Simulation summary

A cobalt dopant on a ruthenium site in Hf$_2$RuSi$_2$ (C2/m) (substituted fraction x = 1/6) was studied in hybrid DFT (HSE06), where its electronic density of states near the Fermi level (within about 0.4 eV) equals 0.345 states/eV per atom.
Within DFT-PBEsol, V substituting for Ti (site 2 of 2) in γ-Ti3O5 (C2/c) (1 in 12) is found to have a ΔE$_{sub}$ of 1.56 eV.
Within DFT-PBEsol, Sr2Au4AlSn3 (P-4m2) is found to have an electronic density of states near the Fermi level (within about 0.4 eV) of 0.390 states/eV per atom.
Within DFT (r2SCAN), the (010) face of Cs$_2$Li$_3$I$_5$ (C2/m) (9.3 Å thick film) is found to have a specific surface energy of 0.13 J/m2.
A neutral C vacancy (site 4 of 4) in Ge7SiC4 (P3m1) (36-atom cell, from the pure elements) was studied in BEEF-vdW (remark: doubtful: it includes the strain energy of another functional's geometry), where its formation energy equals 0.57 eV.
Within r2SCAN+D3(BJ), the (110) face of Zr$_4$NbPd$_3$ (P4/mmm) (4.8 Å thick film) is found to have a specific surface energy of 1.94 J/m2.
FeAl$_2$Cd$_4$ (C2/m) was studied in LAK, where its total magnetic moment per atom equals 0.29 Bohr magnetons per atom.
The (10$\bar{1}$0) face of CaMgPt$_2$Al$_2$ (P$\bar{3}$m1) (11.4 Å thick film) was studied in DFT (r2SCAN) (remark: doubtful), where its electronic density of states near the Fermi level (within about 0.2 eV) equals 0.470 states/eV per atom.
Within DFT (r2SCAN), ScIrGa$_2$ (Cmcm) is found to have an electronic density of states near the Fermi level (within about 0.2 eV) of 0.562 states/eV per atom.
michenerite (PdBiTe) was studied in DFT (LDA) (remark: doubtful: it includes the strain energy of another functional's geometry), where its ΔH$_f$ equals -0.35 eV atom⁻¹.
Br substituting for I in a sheet of Ca2MnI6 (1 in 24) was studied in vdW-DF-C09, where its net magnetic moment of the simulation cell (spin only) equals 20 Bohr magnetons and its maximum local spin moment equals 4.612 Bohr magnetons.
Within WC, the (100) surface of LaRu2Ge2 (I4/mmm) (4.3 Å film) is found to have an electronic density of states near the Fermi level (within about 0.2 eV) of 1.034 states/eV per atom.
GaAl$_2$N$_2$P (Cm) was studied in PET-OMAD-S (machine-learned potential), where its Debye temperature derived from elastic moduli equals 564.2 K.
Within r2SCAN+rVV10, an antimony dopant on a magnesium site in spinel Mg$_2$SiO$_4$ (substituted fraction x = 1/16) is found to have a net magnetic moment of the simulation cell (spin only) of 1 Bohr magnetons and a maximum local spin moment of 0.188 Bohr magnetons.
Within r2SCAN+SOC, a neutral missing silicon atom (site 1 of 3) in La$_2$Pt$_3$AgSi$_4$ (P$\bar{4}$m2) (40-atom supercell, elemental reference states) (remark: doubtful: it includes the strain energy of another functional's geometry) is found to have a formation energy of 1.82 eV.
Y$_6$P$_3$TeSe$_2$ (P$\bar{1}$) was studied in hybrid DFT (HSE06), where its electronic density of states near the Fermi level (within about 0.4 eV) equals 0.283 states/eV per atom.
Within hybrid DFT (HSE06), Mg$_6$Pd$_2$AlGa (Pmm2) (remark: doubtful: it includes the strain energy of another functional's geometry) is found to have an enthalpy of mixing ΔH$_{mix}$ from the Pmmn end members Mg$_3$PdGa and Mg$_3$PdAl of 0.745 meV per atom.
The (100) face of Ga$_3$NPAs (Imm2) (7.4 Å thick film) was studied in DFT (r2SCAN), where its theoretical E$_{gap}$ equals 0.31 eV.
The (110) face of GaAlSb$_2$ (I$\bar{4}$2d) (17.4 Å thick film) was studied in BLYP, where its ionization potential (IP) equals 4.41 eV.
La$_4$PAsSb$_2$ (P2/m) was studied in DFT (r2SCAN), where its unit cell dimension a equals 7.750 angstrom, its lattice constant b equals 4.474 angstrom and its c equals 7.812 angstrom.
Within r2SCAN+D3(BJ), neutral antisite titanium on the zirconium sublattice (site 1 of 2) in Ti$_2$Zr$_2$MoC$_5$ (R3m) (40-atom supercell, elemental reference states) is found to have a formation energy of 0.04 eV.
The (100) face of ScTaO$_4$ (Pmn2$_1$) (7.8 Å thick film) was studied in DFT (r2SCAN), where its CBM depth below vacuum equals 2.62 eV.
Within hybrid DFT (HSE06), Rb$_2$PdH$_4$ (I4/mmm) (remark: doubtful) is found to have an orientationally averaged effective hole mass (harmonic average) of 8.127 m_e.
Within DFT-PBEsol, Pb$_2$Sn$_2$S$_3$Se (P4mm) is found to have a frequency of the lowest Γ-point optical mode (negative values denote imaginary frequencies) of -39.92 cm⁻¹.
A zinc dopant on an aluminum site (next to 4 As) in InAl$_3$As$_3$Sb (Pm) (substituted fraction x = 1/12) was studied in DFT (r2SCAN), where its ΔE$_{sub}$ equals 1.05 eV.
InGa$_7$Al$_2$As$_2$Sb$_8$ (Pm) was studied in DFT (LDA) (remark: doubtful: it includes the strain energy of another functional's geometry), where its ΔH$_f$ equals -0.12 eV atom⁻¹.
Within hybrid DFT (HSE06), a neutral missing tin atom in Y$_6$GaSn$_2$ (P$\bar{6}$2m) (27-atom supercell, elemental reference states) (remark: doubtful: it includes the strain energy of another functional's geometry) is found to have a formation energy of 3.23 eV.
A bromine dopant on a sulfur site (site 1 of 3) in wurtzite-stannite Cu$_2$CdSnS$_4$ (substituted fraction x = 1/16) was studied in r2SCAN+D3(BJ), where its ΔE$_{sub}$ equals 0.73 eV.
Within DFT (LDA), an isolated sheet of LiH$_2$N (C2/c) (layer count 1) is found to have a theoretical min. direct gap of 2.816 eV.
Within DFT-PBEsol, the (100) face of TaRhCoZn (I$\bar{4}$m2) (6.0 Å thick film) is found to have an electronic density of states near the Fermi level (within about 0.2 eV) of 0.979 states/eV per atom.
Within MACE-MPA-0 (machine-learned potential), MgScNi (P$\bar{6}$2m) is found to have a ΔH$_f$ of -0.29 eV atom⁻¹.
Within DFT-PBEsol, a phosphorus dopant on a sulfur site in Sc$_4$NS (C2/m) (substituted fraction x = 1/6) is found to have an electronic density of states near the Fermi level (within about 0.4 eV) of 0.659 states/eV per atom.